First-principles data

Crystal; Symmetry; Theory; Formation energy per atom [eV atom⁻¹]
Y6PN2S2; C2/m, monoclinic; r2SCAN; -1.83
Ag4BaGe; Cmcm, orthorhombic; r2SCAN; -0.15
PuYK2S4; P2/m, monoclinic; r2SCAN+rVV10; -2.09
Ta2NbS6; C2/m; r2SCAN+rVV10; -1.19
NpSr4N5; I4, tetragonal; r2SCAN; -1.09
AlNa2RbF6; P21/c, monoclinic; r2SCAN; -3.36
NiCu5Al2; P4/mmm; r2SCAN; -0.23
KNaPt(CN)4·3H2O; Cc, monoclinic; r2SCAN+rVV10; -0.61
La6As2PTe3; C2/m, monoclinic; r2SCAN+rVV10; -1.91
Fr2YInCl6; Fm-3m; r2SCAN+rVV10; -2.23
CuRh8Y3; R3m, rhombohedral; r2SCAN; -0.54
TiMnS4; P2/m, monoclinic; r2SCAN+rVV10; -1.13
CdBa2Ge2O7; P-421m, tetragonal; r2SCAN; -2.30
CrAgNa2Cl6; P21/c, monoclinic; r2SCAN+U; -1.52
CuIrTi2; P4/mmm, tetragonal; r2SCAN; -0.56
CuSrBaTe3; Cmcm, orthorhombic; r2SCAN+rVV10; -1.31
AuCuRb2Br6; I4/mmm, tetragonal; r2SCAN+rVV10; -1.02
Na3PrI6; C2; r2SCAN+rVV10; -1.52
V2Ti2C3; C2/m, monoclinic; r2SCAN; -0.73
Au2AgAl; I4/mmm; r2SCAN; -0.19
RuCuCsF6; C2/c, monoclinic; r2SCAN; -2.18
Na3Fr2Br5; C2/m, monoclinic; r2SCAN+rVV10; -1.83
ReLaK2O6; Fm-3m, cubic; r2SCAN; -2.40
ZrAg2Cs2S4; P42/mcm, tetragonal; r2SCAN+rVV10; -1.24